Calculated properties

- Rh3NiGa2 (space group P-3m1), under +1.5% shear between [0001] and [11-20]: r²SCAN lowest q = 0 optical phonon frequency ν_opt (minus sign if imaginary) 133.1 cm^-1
- Ga5AlN4Sb2 (space group P3m1): PET-MAD-S 1.6 (machine-learned potential) V/N 16 Å³/atom
- K3HCl2 (space group P-3m1): DSH calculated smallest direct gap 7.573 eV
- SrMgZnGa2 (space group I-4m2), +1.5% isotropic strain within the (110) plane: GGA-PBEsol (remark: without LO-TO splitting) highest-frequency Γ mode without LO–TO splitting 242 cm^-1
- Na2Rh (space group Fm-3m), pressure: 2 GPa: PBEsol+DMFT maximum dynamically screened moment of a d shell in the paramagnetic state 0.719 μB, largest instantaneous d-shell magnetic moment 1.001 μB, quasi-particle mass in units of the bare band mass 3.655
- Ca2SeTe (space group R3m): AM05 (remark: doubtful: it includes the strain energy of another functional's geometry) total energy with respect to the R-3m structure 71.07 meV atom⁻¹
- AgGaCl3Br (space group P1), +2% uniaxial strain along [100]: HISS V/N 33 Å³/atom
- ScCuSi (space group P6_3/mmc), +1.6% isotropic strain within the (0001) plane: HSE calculated band gap E_g 0.0 eV
- Hg3SSe2 (space group C2/c): r²SCAN+rVV10 electron effective mass 0.27 m_0
- Ta2NbRu3Ni3Cu3 (space group P-1): HSE V/N 13 Å³/atom
- Ta3NbCo4Ge4 (space group P-43m), uniaxial strain ∥ [110]: +1%, transverse dimensions constant: GGA-PBEsol calculated band gap E_g 1.2 eV
- W4C3 (space group Cmmm): r²SCAN ρ_calc 16.29 g cm⁻³, average nearest-neighbor distance ⟨d_NN⟩ 2.154 Å, a-axis lattice constant 6.054 Å, lattice constant b 8.640 Å, unit-cell edge length c 3.007 Å, avg. 1NN shell distance (W site) 2.181 Å